{"compound": "AgTlS", "space_group": "Pnma", "method": "SevenNet-l3i5 (machine-learned potential)", "remark": "doubtful: it relaxed to a cell whose proportions differ from the given one's by over 8%", "V/N [A^3/atom]": 25.4}